PW91 gives an As atom occupying a Se lattice site (site 2 of 2) in SnSSe [C2, #5] (sublattice concentration 1/8) (remark: doubtful: it includes the strain energy of another functional's geometry) a ΔE_sub of 1.62 eV.

r²SCAN predicts that a Bi atom occupying a Se lattice site in MoSeTe [P6̄m2, #187] (sublattice concentration 1/8) (remark: doubtful: it includes the strain energy of another functional's geometry) has a ΔE_sub of 2.08 eV.

GGA-PBE predicts that an In atom occupying a Sn lattice site in ζ′-Au₅Sn (sublattice concentration 1/4) (remark: doubtful: it includes the strain energy of another functional's geometry) has a ΔE_sub of -0.15 eV.

DFT-LDA gives an As atom occupying a Se lattice site in WSSe [P6̄m2, #187] (sublattice concentration 1/8) (remark: doubtful: it includes the strain energy of another functional's geometry) a ΔE_sub of 1.61 eV.

PET-OMat-S (machine-learned potential) predicts that a Ti substitutional in bcc iron (sublattice concentration 1/32) has a ΔE_sub of -0.78 eV.

optB88-vdW gives a Se atom occupying a S lattice site in ullmannite nickel antimony sulfide (sublattice concentration 1/8) (remark: doubtful: it includes the strain energy of another functional's geometry) a ΔE_sub of 0.46 eV.

GGA-PBEsol gives an In atom occupying a Zn lattice site in CdZnSeTe [R3m, #160] (sublattice concentration 1/7) (remark: doubtful) a ΔE_sub of 0.93 eV.

GGA-PBE gives Sb substituting for Cd in alpha-CdSO4 [Pmn21] (1 in 4) a ΔE_sub of 2.52 eV.